First-principles data

- tetragonal SrTiO3 (I4/mcm), vacancy of Sr next to interstitial H, charge 0, spin 1/2, about C1 symmetry, nucleus: Sr with 12 O at 2.56 to 2.93 Å, 2.93 Å from the atom with the most spin: r2SCAN on HSE06 geometries (remark: this charge is never the stable one; some of the distortion may be the host's own) ⁸⁷Sr quadrupolar coupling constant CQ 15.1 MHz, site spin magnetisation (Voronoi-cell integration) -0.002 electrons